DFT results

Calculations on Sc8InGaAl2N12 (P-1) (-4.5% biaxial strain in the (001) plane) with GGA-PBE yield a cell length a of 6.033 Å, a unit-cell parameter b of 6.034 Å, a lattice parameter c of 8.331 Å, a crystal density of 5.191 g/cm³, an average nearest-neighbor distance of 2.135 Å and a shortest Ga–neighbor distance in the first coordination shell of 2.112 Å. With GGA-PBEsol, we obtain for HfCoNiSi2 (I-4m2) (-1% uniaxial strain along [110]) a mean transverse normal strain of 0.254 %. Calculations on Li2SbNbO6 (R3, rhombohedral) with GGA-PBEsol yield a crystal density of 4.798 g/cm³, an average nearest-neighbor distance of 1.978 Å, a cell length a of 5.229 Å, a lattice parameter c of 14.23 Å and an average distance from the Sb site to its 6 nearest neighbors of 2.007 Å. With GGA-PBE, we obtain for thallium bismuth sulfide (TlBiS2) (R-3m, rhombohedral) (under biaxial strain of +1.5% in the (0001) plane, other dimensions fixed) an average nearest-neighbor distance of 2.981 Å, a shortest Tl–neighbor distance in the first coordination shell of 3.264 Å and a largest Tl–ligand distance in the first coordination shell of 3.264 Å. With HSE06@PBE, we obtain for Sr2PtSO6 (C2/m, monoclinic) a computed min. direct gap of 4.053 eV. Calculations on ordered MoS0.5Se1.5 (P-3m1, trigonal) (biaxial ε∥ = -1.5%, (0001) plane) with r2SCAN+D3(BJ) yield a cell length a of 3.216 Å, a lattice parameter c of 25.86 Å, a crystal density of 6.606 g/cm³, an average nearest-neighbor distance of 2.475 Å, a shortest Mo–neighbor distance in the first coordination shell of 2.404 Å and a largest Mo–ligand distance in the first coordination shell of 2.516 Å. With GGA-PBE, we obtain for GaAl5PAs5 (P3m1, trigonal) (under biaxial strain of -2.25% in the (0001) plane, other dimensions fixed) an average nearest-neighbor distance of 2.587 Å, a shortest P–neighbor distance in the first coordination shell of 2.539 Å and a largest P–ligand distance in the first coordination shell of 2.545 Å. Calculations on SnSi4CGe4 (Cm) (+0.8% biaxial strain in the (001) plane) with PET-MAD-S 1.6 (machine-learned potential) yield a strain-induced change in total energy of 1.301 meV per atom and a mean in-plane normal stress in the tension-positive convention of 1.322 GPa. Calculations on Cs2NaBiF6 (Fm-3m) with LDA+U yield a CBM effective mass of 1.28 m0. Calculations on ZrSnS4 (P2/m, monoclinic) with PBE+D3(BJ) yield a ΔEf of -1.03 eV per atom. With r2SCAN meta-GGA, we obtain for ScInAl2N4 (P3m1, trigonal) (remark: without LO-TO splitting) a highest optical phonon frequency at Γ of 777 cm-1. With HSE06 hybrid DFT, we obtain for a 2D sheet of Zr3S2Se4 (remark: doubtful) a valence band maximum below the vacuum level of 6.25 eV.